First-principles data

Crystal & Space group & System & Functional & Remark & K$_0$ [GPa] \\
\hline
WMo$_3$S$_6$Se$_2$ & Imm2, no. 44 & - & GFN1-xTB (tight binding) & doubtful: it relaxed to a cell whose proportions differ from the given one's by over 8% & 54 \\
CoTi$_2$Cu$_2$ & P-3m1, no. 164 & - & EAM (force field) & - & 110 \\
YTlSe$_2$ & R-3m, no. 166 & - & PBEsol & - & 45 \\
BaNi$_2$Si & P6$_3$/mmc, no. 194 & - & r2SCAN & - & 81 \\
sudburyite (palladium antimonide) & P6$_3$/mmc, no. 194 & - & AM05 & - & 114 \\
LiTaRuSi & F-43m, no. 216 & - & LDA & - & 210 \\
V$_3$AlN$_2$ & P6$_3$/mmc, no. 194 & - & SevenNet-l3i5 (machine-learned potential) & - & 183 \\
BaSrSbBr & R3m, no. 160 & - & rev-vdW-DF2 & - & 24 \\
ordered AlAs$_{0.8}$Sb$_{0.2}$ & I-4, no. 82 & - & GFN1-xTB (tight binding) & - & 68 \\
MnFe$_2$Si$_3$ & Cmmm, no. 65 & - & r2SCAN & - & 169 \\
Ga$_4$TeSe$_2$S & P3m1, no. 156 & - & SevenNet-l3i5+D3(BJ) (machine-learned potential) & - & 29 \\
ordered MnSi$_{0.5}$Ge$_{0.5}$ & P2$_1$, no. 4 & - & PET-OMat-S (machine-learned potential) & - & 110 \\
NaO & Cmce & - & LDA & - & 60 \\
Cs$_2$YScSe$_4$ & P-3m1, no. 164 & on the lattice of Cs2YScS4 & PBEsol & - & 66 \\
K$_2$AlGaSe$_4$ & P1, no. 1 & - & PET-OMAD-S (machine-learned potential) & - & 16 \\
UZn2P2O10 & No. 12 & - & PET-OMat-S (machine-learned potential) & - & 90 \\
Rb$_2$SnSb$_2$ & Ibam, no. 72 & - & SevenNet-0+D3(BJ) (machine-learned potential) & - & 14 \\
Ti$_3$Ru & Immm, no. 71 & - & PET-OMat-S (machine-learned potential) & - & 140 \\
CoPt3 & P4/mmm & - & PET-OMat-S (machine-learned potential) & - & 203 \\
Zr$_3$Pd$_5$ & P4/mmm, no. 123 & - & PET-OMAD-S (machine-learned potential) & - & 149 \\
chromium(II) iodide & Cmc2$_1$, no. 36 & - & HSE06+D3 & - & 12 \\
TaNi$_3$Si$_2$ & C2/m, no. 12 & - & PET-OMat-S (machine-learned potential) & - & 196 \\
V$_2$Ru & P-3m1, no. 164 & - & PBEsol & - & 258 \\
Cs$_2$N$_3$Br & P4/mbm, no. 127 & - & r2SCAN & - & 16 \\